DFT results

According to HSE06+D3, SbICl2 [P21/c] has a calculated band gap of 3.56 eV. According to r2SCAN, the (100) surface of rock-salt MnN [Fm-3m] has a work function of 3.75 eV. According to r2SCAN, Si4B12O13 [P-3m1] has a V/N of 12.0 Å³/atom. According to r2SCANh, ordered Mg₀.₅Zn₀.₅O [P3m1, trigonal] has a magnetic moment of 0.00 Bohr magnetons per atom.